tetragonal ordered Sc0.75Al0.25N (#123), uniaxial strain ∥ [110]: +2.4%, transverse dimensions constant
functional: PET-OMAD-S+D3(BJ) (machine-learned potential)
remark: without LO-TO splitting
highest zone-center phonon: 772 cm-1